We ran HSE12s on a freestanding sheet of monoclinic Hf2Ti2SnS10 (space group C2/m) (1-layer slab) and found that its electron band mass is 0.45 m_e. When rhombohedral Zr3S2Se4 (space group R3) is calculated with r2SCAN+D3(BJ), the electron band mass is 0.58 m_e. When a freestanding sheet of triclinic CuAsO2 (space group P-1) (1-layer slab) is calculated with rVV10, the electron band mass is 1.20 m_e. When triclinic CuC4NH3I (space group P-1) is calculated with r2SCAN+D3(BJ), the electron band mass is 2.17 m_e. When AgAlS2O8 (space group C2/m) is calculated with HLE17, the electron band mass is 0.68 m_e. When orthorhombic AlB2PAs2 (space group Imm2) is calculated with PBEsol, the electron band mass is 0.34 m_e. When monoclinic MnS6F2 (space group C2/m) is calculated with r2SCAN+D3(BJ) (remark: not the ground state), the electron band mass is 0.90 m_e. When tetragonal ordered Mg0.2Cd0.8S (space group I-4m2) is calculated with mBEEF, the electron band mass is 0.22 m_e. When rhombohedral ordered Mg0.5Cd0.5Se0.75Te0.25 (space group R3m) is calculated with PBEsol, the electron band mass is 0.11 m_e. We ran r2SCAN+D3(BJ) on CuS2C2O6F6 (space group P-1) (remark: doubtful) and found that its electron band mass is 5.50 m_e. When BaTl2W2O8 (space group R-3m) is calculated with r²SCAN (remark: doubtful), the electron band mass is 1.71 m_e. When monoclinic SrLaAgSe3 (space group P21/m) is calculated with r²SCAN, the electron band mass is 0.42 m_e. When tetragonal LiBS2 (space group I-42d) is calculated with HSE06, the electron band mass is 0.40 m_e. When tetragonal BeCd4S5 (space group I-4) is calculated with r²SCAN, the electron band mass is 0.19 m_e. We ran r²SCAN on monoclinic ordered In0.2Al0.8As0.8Sb0.2 (space group Cm) and found that its electron band mass is 0.11 m_e. When orthorhombic ordered Li2Ta0.5Nb0.5VS4 (space group Imm2) is calculated with r²SCAN (remark: doubtful: the gap is so narrow that the bands may be inverted), the electron band mass is 0.86 m_e. We ran r²SCAN on trigonal MgCd2S2Te (space group P3m1) and found that its electron band mass is 0.17 m_e. When tetragonal ZnGa2SiAs4 (space group I-42m) is calculated with PBEsol, the electron band mass is 0.05 m_e. We ran MS1 on GaAlSTeSe (space group P1) and found that its electron band mass is 0.52 m_e. When Cd4SeTe3 (space group Amm2) is calculated with LDA, the electron band mass is 0.04 m_e. When ZnCdAs2O7 (space group P1) is calculated with r²SCAN, the electron band mass is 0.30 m_e. When monoclinic BaSrMgSi2O7 (space group P21) is calculated with r²SCAN, the electron band mass is 0.46 m_e. We ran r²SCAN on monoclinic BiIn3Se6 (space group P21/m) and found that its electron band mass is 0.34 m_e. When triclinic LiBaBiICl5 (space group P1) is calculated with PBEsol, the electron band mass is 0.72 m_e. We ran PBEsol on tetragonal Rb2PdH4 (space group I4/mmm) and found that its electron band mass is 0.83 m_e. We ran optB88-vdW on LuCl2Br (space group C2/m) and found that its electron band mass is 0.86 m_e. When monoclinic ordered SnS1.2Se0.8 (space group C2/m) is calculated with r2SCAN+D3(BJ) (remark: doubtful: the k-points may have missed a band edge, or a crossing of bands), the electron band mass is 0.39 m_e. When a freestanding sheet of orthorhombic GeO (space group Pca21) (1-layer slab) is calculated with r2SCAN+rVV10, the electron band mass is 0.95 m_e. When tetragonal NaBGeO4 (space group I-4) is calculated with LAK, the electron band mass is 0.49 m_e. We ran LAK on cubic Sr2ZnSeO6 (space group Fm-3m) and found that its electron band mass is 0.24 m_e. We ran r²SCAN on monoclinic Mg6Cd2Zn4Te3S9 (space group Pm) and found that its electron band mass is 0.21 m_e. When triclinic InGa5PAs5 (space group P1) is calculated with PBEsol, the electron band mass is 0.03 m_e.